crystal & space group & functional & result \\
\hline
tetragonal Pd$_9$Pt$_2$Au & P4/mmm, #123 & r²SCAN & μ_Pt 0.34 Bohr magnetons \\
Y4Al2P & C2/m & r²SCAN & μ_Al -0.03 Bohr magnetons \\
Mn2Pt9Ga & P4/mmm & r²SCAN & μ_Mn 4.06 Bohr magnetons \\
trigonal BaSr$_8$Ca$_3$ & P$\bar{3}$1m, #162 & r²SCAN & μ_Ba 0.15 Bohr magnetons \\
NpMoO4(OH)2 & P-1 & r²SCAN & μ_Np 2.47 Bohr magnetons; μ_Mo 0.09 Bohr magnetons \\
tetragonal MoMnPt$_6$ & P4/mmm, #123 & r²SCAN & μ_Mo 0.73 Bohr magnetons; μ_Mn 4.22 Bohr magnetons \\
tetragonal LiFePuO$_6$ & P4$_2$nm, #102 & r²SCAN+U & μ_Fe 3.20 Bohr magnetons; μ_Pu 1.33 Bohr magnetons \\
orthorhombic Zr$_2$Co$_3$Ni$_4$ & Fmmm, #69 & r²SCAN & μ_Zr -0.17 Bohr magnetons; μ_Ni 0.16 Bohr magnetons \\
KCu6Cl12 & R-3 & r²SCAN+U+rVV10 & μ_Cu 0.50 Bohr magnetons \\
Br6 Gd1 Na3 & P21/c & r²SCAN+rVV10 & μ_Gd 6.97 Bohr magnetons \\
monoclinic Cs$_3$AmO$_2$Cl$_4$ & C2/c, #15 & r²SCAN+rVV10 & μ_Am 3.43 Bohr magnetons; μ_O -0.20 Bohr magnetons \\
rhombohedral Rb$_4$Ce$_3$CrS$_8$ & R$\bar{3}$m, #166 & r²SCAN+rVV10 & μ_Ce 0.92 Bohr magnetons; μ_Cr 3.16 Bohr magnetons \\
CrPd8Pt2 & C2/m & r²SCAN & μ_Cr 3.21 Bohr magnetons; μ_Pt -0.25 Bohr magnetons \\
Li2FeRh3O8 & R-3m & r²SCAN+U & μ_Fe 3.99 Bohr magnetons; μ_Rh 0.37 Bohr magnetons \\
rhombohedral VFe$_6$Pd$_{12}$ & R$\bar{3}$, #148 & r²SCAN & μ_V -1.92 Bohr magnetons; μ_Fe 3.34 Bohr magnetons \\
monoclinic Cr$_5$Te$_6$Se$_2$ & C2/m, #12 & r²SCAN & μ_Se -0.18 Bohr magnetons \\